Computed values

According to PBEsol, a sheet of Ge2SSe (remark: without LO-TO splitting) has an ω_max(Γ) of 312 cm^-1.

At the PET-OMat-S+D3(BJ) (machine-learned potential) level, trigonal elemental selenium (under biaxial strain of -1.6% in the (10-10) plane) (remark: without LO-TO splitting) shows an ω_max(Γ) of 211 cm^-1. Measurements on unstrained Se (trigonal, P3121) find a highest zone-centre phonon of 237 cm⁻¹ (A1 Raman).

At the PBE level, ordered AlP0.5Sb0.5 (R3m) (lattice fixed to that of Al2PAs) (remark: without LO-TO splitting) shows an ω_max(Γ) of 475 cm^-1.

At the r2SCAN+rVV10 level, L12 MnPt3 (remark: without LO-TO splitting) shows an ω_max(Γ) of 212 cm^-1.

At the PET-OMat-S (machine-learned potential) level, Fe2Co4ZnSi (R-3m) (remark: without LO-TO splitting) shows an ω_max(Γ) of 334 cm^-1.

According to PBEsol, L12 AuCu3 (Pm-3m) (+3% [001] uniaxial strain) (remark: without LO-TO splitting) has an ω_max(Γ) of 225 cm^-1.

At the optB86b-vdW level, tantalum mononitride (TaN) (P6_3/mmc) (remark: without LO-TO splitting) shows an ω_max(Γ) of 666 cm^-1.

According to MACE-MPA-0 (machine-learned potential), ordered Pd2Ge0.5Si0.5 (P-6m2) (remark: without LO-TO splitting) has an ω_max(Γ) of 265 cm^-1.